Computed values

When lanthanum oxyselenide (P$\bar{3}$m1) is calculated with HSE06@PBE, the theoretical band gap E$_g$ is 3.5 eV.
When NiY2SnS6 (P-6m2) is calculated with PBE, the formation energy per atom is -1.1 eV atom⁻¹.
We ran PBEsol on CuK$_5$Sb$_2$ (R$\bar{3}$m) (under biaxial strain of -2.4% in the (0001) plane) (remark: doubtful) and found that its static dielectric constant is 14.
We ran PBEsol on PbSiAs2 (R3m) and found that its density is 6.011 g/cm3, its nearest-neighbor distance averaged over all atoms is 2.531 Å, its a-axis lattice constant is 4.418 Å, its unit-cell parameter c is 18.88 Å and its avg. NN distance at the As site (4 neighbors) is 2.657 Å.